Computed values

[DFT-PBEsol] Mn₃Ni₂ (P4/mmm), (110) surface, 7.8-Å-thick slab (remark: doubtful): density of states within about 0.2 eV of the Fermi level = 0.822 states/eV per atom, spin polarisation near the Fermi level = -13.61 %, largest spin moment on one atom = 3.732 μB
[WC] AuSnSb (P2₁3), (001) surface, 6.6-Å-thick slab (remark: doubtful: the cells may differ in a second way, such as a distortion that only some of them made, so their differences needn't come from the stated change): density of states within about 0.2 eV of the Fermi level = 0.277 states/eV per atom
[DFT-r2SCAN] PtPd₂Ni₄ (R3m), (11-20) surface, 4.0-Å-thick slab: density of states within about 0.2 eV of the Fermi level = 0.856 states/eV per atom, spin polarisation near the Fermi level = -59.95 %, largest spin moment on one atom = 1.153 μB
[DFT-r2SCAN] Zr₃SnN (Cmcm), (100) surface, 5.1-Å-thick slab: density of states within about 0.2 eV of the Fermi level = 0.755 states/eV per atom
[DFT (LDA)] YScGa (Pnma), (001) surface, 8.2-Å-thick slab: density of states within about 0.2 eV of the Fermi level = 1.374 states/eV per atom
[DFT-HSE06] Ni3GeSi2 (P21/m), (100) surface, 11.4 Å film: density of states within about 0.2 eV of the Fermi level = 0.251 states/eV per atom
[DFT-HSE06] Y₃CoTe (P2₁/m), (110) surface, 10.4-Å-thick slab: density of states within about 0.2 eV of the Fermi level = 0.665 states/eV per atom
[DFT-r2SCAN] AgAl₃ (P4/nmm), (100) surface, 12.9-Å-thick slab (remark: doubtful): density of states within about 0.2 eV of the Fermi level = 0.346 states/eV per atom
[OFR2] Nb₃Rh₇ (C2/m): density of states within about 0.2 eV of the Fermi level = 0.710 states/eV per atom
[MS0] NbCoAl (Pnma), (010) surface, 7.7-Å-thick slab: density of states within about 0.2 eV of the Fermi level = 0.677 states/eV per atom
[r²SCAN+rVV10] TiCuAl (P-6m2), (11-20) surface, 4.2-Å-thick slab: density of states within about 0.2 eV of the Fermi level = 1.109 states/eV per atom
[DFT-r2SCAN] YNi₂Ga (R-3m), (10-10) surface, 11.8-Å-thick slab: density of states within about 0.2 eV of the Fermi level = 0.597 states/eV per atom
[DFT-r2SCAN] YbCuSb₂ (P4/nmm) (remark: doubtful): density of states within about 0.2 eV of the Fermi level = 0.914 states/eV per atom
[DFT-PBEsol] SrMgZn₂ (R-3m): density of states within about 0.2 eV of the Fermi level = 0.580 states/eV per atom, mean Fermi velocity = 5.460 10⁵ m/s, shear modulus (Hill average) = 17.14 GPa, Young's modulus (Hill average) = 44.39 GPa, elastic constant C11 = 79.81 GPa, elastic constant C12 = 30.32 GPa
[DFT-PBEsol] Y₂C (P-3m1), (11-20) surface, 7.1-Å-thick slab: density of states within about 0.2 eV of the Fermi level = 0.603 states/eV per atom
[DFT-PBEsol] Ti₄CP₂N (P-3m1), (11-20) surface, 7.8-Å-thick slab: density of states within about 0.2 eV of the Fermi level = 0.456 states/eV per atom
[DFT-PBEsol] YRhZn (P-62m), (10-10) surface, 18.3-Å-thick slab: density of states within about 0.2 eV of the Fermi level = 0.494 states/eV per atom
[MS-PBEl] SrAu₂Sn₂ (P2₁/m) (remark: doubtful): density of states within about 0.2 eV of the Fermi level = 0.424 states/eV per atom
[BEEF-vdW] Y₄SeS₂ (R-3m): density of states within about 0.2 eV of the Fermi level = 0.548 states/eV per atom
[r²SCAN+D3(BJ)-ATM] Ti₆N₅ (C2/m), (110) surface, 12.8-Å-thick slab: density of states within about 0.2 eV of the Fermi level = 0.486 states/eV per atom
[DFT-PBEsol] Hf₂PtGe₂ (C2/m), (010) surface, 4.0-Å-thick slab: density of states within about 0.2 eV of the Fermi level = 0.680 states/eV per atom
[DFT-PBEsol] TaPt₂Si₃, (010) surface slab, ~9 Å thick, indexed on the ordered crystal's axes, outermost Ta replaced by Ti: density of states within about 0.2 eV of the Fermi level = 0.534 states/eV per atom
[DFT-r2SCAN] Cu2Sn3, (0001) film, about 13 Å thick: density of states within about 0.2 eV of the Fermi level = 0.479 states/eV per atom
[DFT-r2SCAN] CrPtNi₃ (C2/m), (010) surface, 3.6-Å-thick slab: density of states within about 0.2 eV of the Fermi level = 1.592 states/eV per atom